DFT results

- CrCd2Rb3Cl9 in C2/m, #12: r²SCAN+U+rVV10 shifted to the HSE06 gap refractive index in the long-wavelength limit 1.77, high-frequency dielectric constant 3.15, index of refraction n for 589 nm light 1.87, zero-frequency electronic birefringence Δn(0) 0.048, double refraction for 589 nm light 0.198, energy at which direct absorption first reaches 1 per micrometre 2.24 eV
- RuNiMnSi in F-43m, #216: r2SCAN unscreened free-electron (Drude) plasma energy 4.73 eV, ħω of the lowest plasmon 19.98 eV, solar absorptance αs (opaque) 49 %, luminous transmittance of a 10 nm thick film 23 %, average interband contribution to Im(ε) in the 800–2500 nm range 14
- Fe2CuSr3O9 in P-3m1, #164: r²SCAN+U single-crystal elastic constant C11 276 GPa, single-crystal elastic constant C12 97.7 GPa, single-crystal elastic constant C13 88.1 GPa, single-crystal elastic constant C33 287 GPa, single-crystal elastic constant C44 80.4 GPa, single-crystal elastic constant C14 10.7 GPa
- cubic Laves phase Mn2Tb: r2SCAN DOS at EF 0.71 per eV per atom